Computed values

When 3-atom Nb cluster on the Cu(100) surface (lowest flat-lying form) is calculated with r2SCAN+rVV10, the minimum Nb–Nb distance within the cluster is 2.42 Å, the nearest-neighbor distance to a surface Cu atom is 2.52 Å, the Bader net charge on the supported cluster (positive = electron-deficient) is 1.21 e, the sum of the Hirshfeld spin moments of the cluster atoms is 0.0 Bohr magnetons and the cluster/support interaction energy with the isolated cluster kept at its adsorbed geometry (positive for attraction) is 8.54 eV.
When 3-atom Nb cluster on clean W2N(001) in the tetragonal β-Mo2N structure type (lowest flat-lying form) is calculated with PBEsol (remark: the surface is metastable, as it has a lower form), the minimum Nb–Nb distance within the cluster is 2.67 Å, the nearest-neighbor distance to a surface N atom is 2.01 Å, the Bader net charge on the supported cluster (positive = electron-deficient) is 1.05 e, the sum of the Hirshfeld spin moments of the cluster atoms is 0.0 Bohr magnetons and the cluster/support interaction energy with the isolated cluster kept at its adsorbed geometry (positive for attraction) is 14.49 eV.
We ran r2SCAN+rVV10 on a 2-atom Nb cluster on hydroxylated α-Al2O3(0001), with 15.3 bridging OH per nm² (lowest heaped or upright form) and found that its minimum Nb–Nb distance within the cluster is 2.03 Å, its nearest-neighbor distance to a surface H atom is 2.25 Å, its Bader net charge on the supported cluster (positive = electron-deficient) is 0.12 e, its sum of the Hirshfeld spin moments of the cluster atoms is 1.9 Bohr magnetons and its cluster/support interaction energy with the isolated cluster kept at its adsorbed geometry (positive for attraction) is 1.63 eV.
When a 2-atom Nb cluster on β-Si3N4(10-10) with 4.5 NH2 and 4.5 NH per nm² (lowest heaped or upright form) is calculated with r2SCAN+rVV10 (remark: may include a change of the surface itself), the minimum Nb–Nb distance within the cluster is 2.12 Å, the nearest-neighbor distance to a surface N atom is 2.37 Å, the Bader net charge on the supported cluster (positive = electron-deficient) is 0.17 e, the sum of the Hirshfeld spin moments of the cluster atoms is 0.0 Bohr magnetons and the cluster/support interaction energy with the isolated cluster kept at its adsorbed geometry (positive for attraction) is 2.41 eV.